Computed values

formula & case & theory & remark & result \\
\hline
H-terminated Si(100)-(2×1), one H per surface dimer atom & MoCl5 adsorbed on a full inhibitor layer of butylphosphonic acid (bound by BuPO3H2 + H* → PC4H10O3* + H2; 5.1 per nm²), 1.18 nm² slab cell, gas phase at 10 Pa & transition-state theory on rev-vdW-DF2//r²SCAN+rVV10 & not checked against measurements; with estimated vibrations & log10 of the equilibrium fractional coverage by the intact molecule, ignoring reactions (400 °C) -8.4 \\
neutral Mo atom interacting with a neutral Pd atom in vacuum & lowest electronic state found, head-on collision, vs. center-of-mass energy & scalar-relativistic Hartree-Fock & not checked against measurements & distance of closest approach (at 3 eV) 2.016 Å; distance of closest approach (at 10 eV) 1.698 Å; distance of closest approach (at 30 eV) 1.415 Å; distance of closest approach (at 100 eV) 1.142 Å; distance of closest approach (at 300 eV) 0.915 Å; distance of closest approach (at 1000 eV) 0.689 Å \\
Cr/1H-MoTe₂ monolayer with one upper-face Te monovacancy (one Cr atom, no substrate) & adsorption site on approach from below & r²SCAN+rVV10 & - & Bader charge of Cr 0.70 e; Hirshfeld moment of Cr 4.49 μB; net spin moment 6 μB; shortest Cr-Te distance 2.67 Å \\
gaseous CH2tBu & name: neopentyl radical & ωB97X-D3(BJ) & - & highest Hirshfeld spin population on one CH3 group 0.06 \\
amorphous In-Zn-O with In:Zn = 1:3 & O atom (neighbours In at 2.11 Å (which has 5 O), In at 2.16 Å (6 O), In at 2.23 Å (6 O), Zn at 2.26 Å (4 O), Zn at 2.34 Å (5 O); 2.33 Å from the defect) at interstitial H (charge -1; as H on metal; nearest metals Zn at 1.7 Å, Zn at 1.7 Å, In at 2.6 Å, Zn at 2.8 Å and Zn at 3.0 Å) & r²SCAN ΔSCF & not checked against measurements; a learned potential made the glass; usually not the lowest form at this charge; includes a lasting rearrangement of the glass; without the cell's charged background, about 0.2 eV higher per unit of positive charge & core-level O 1s binding-energy shift (relative to its element's mean in the defect-free film) -0.48 eV \\
the gas-phase dissociation Fe(CO)5⁺ → Fe(CO)4 + CO⁺ & - & ωB97M-V//ωB97X-D3(BJ) & not checked against measurements; the double hybrid and the other functionals disagree; far from the other functionals; may be wrong, to judge by measurements; a ground state's spin is unsure & dissociation energy at 0 K 8.25 eV \\
non-crystalline In–Ga–Zn oxide with [In]:[Ga]:[Zn] = 1:3:2 & O atom (neighbours Ga at 1.84 Å (which has 4 O), Ga at 1.86 Å (5 O), Zn at 1.91 Å (5 O)), sample 3, generated by quenching, no defect introduced, smeared by 1 eV, energy axis anchored to the peak position measured for ZnO & r²SCAN with a full core hole & not checked against measurements; a learned potential made the glass & peak cross-section of the O K-edge absorption (1st of 3 peaks) 1.00 Mb; peak cross-section of the O K-edge absorption (2nd of 3 peaks) 0.74 Mb; peak cross-section of the O K-edge absorption (3rd of 3 peaks) 0.40 Mb \\
amorphous Ga-Zn-O with Ga:Zn = 1:1 & O atom (neighbours Ga at 1.84 Å (which has 3 O), Ga at 1.86 Å (4 O), Zn at 2.14 Å (4 O); 1.97 Å from the defect) at an O vacancy (charge +1; the missing O was bonded to 2 Ga and 1 Zn; nearest metals Ga at 1.5 Å, Ga at 2.0 Å, Zn at 2.1 Å, Ga at 3.3 Å and Ga at 3.4 Å) & r2SCAN meta-GGA & not checked against measurements; a learned potential made the glass; this form is never the stable one in HSE06 & isotropic ¹⁷O hyperfine coupling -30.8 MHz; principal ¹⁷O hyperfine value (smallest in size) -19.4 MHz; principal ¹⁷O hyperfine value (middle in size) -19.8 MHz; principal ¹⁷O hyperfine value (largest in size) -53.2 MHz \\